crystal & symmetry & functional & remark & energy of mixing from HfB2 and ZrB2 in the P6/mmm structure [meV/atom] \\
\hline
orthorhombic HfZrB$_{4}$ & Immm & revTPSS & doubtful: it includes the strain energy of another functional's geometry & 1.071 \\